Within PBEsol, Ga2Al2P3As (Amm2) (+1.8% shear strain between [001] and [010]) is found to have a mean distance to the nearest neighbour of 2.369 Å, a shortest distance from As to its first shell of neighbours of 2.418 Å and a longest distance from As to its first shell of neighbours of 2.438 Å.
BaHfNCl (R3m) (fixed BaHfCCl cell) was studied in PBE, where its mean distance to the nearest neighbour equals 2.532 Å and its mean distance from the N site to its 3 nearest neighbours equals 2.161 Å.
Within PBE, IrCuAl₂ (P4/mmm) (fixed CoCuAl₂ cell) is found to have a mean distance to the nearest neighbour of 2.525 Å and a mean distance from the Ir site to its 8 nearest neighbours of 2.559 Å.
Within PBE, GaAl2PAs2 (Imm2) (on the lattice of InAl2PAs2) is found to have a mean distance to the nearest neighbour of 2.476 Å and a mean distance from the Ga site to its 4 nearest neighbours of 2.514 Å.